Crystal  Symmetry  Case  Theory  Remark  Formation energy [eV]
Mg<sub>2</sub>Ni<sub>3</sub>Sc<sub>3</sub>  P6<sub>3</sub>/mcm  neutral Mg vacancy defect, 32-atom supercell, referenced to the pure elements  PBEsol  -  1.51
IrRh  R-3m  neutral C interstitial, supercell size: 32 atoms, chemical potential limit: Rh-rich  PET-MAD-S 1.6 (machine-learned potential)  -  1.67
CdHg3ZnTe5  Cm  neutral Hg vacancy (site 1 of 3), 30-atom cell, from the pure elements  SevenNet-0 (machine-learned potential)  -  0.92
In7GaSe8  P3m1  neutral In vacancy (site 7 of 7), 48-atom cell, from the pure elements  HSE06+D3(BJ)  doubtful: it includes the strain energy of another functional's geometry  3.08